Simulation summary

In2AlP3 (P-3m1); PET-OMAD-S (machine-learned potential); cell volume per atom: 18.8 Å³/atom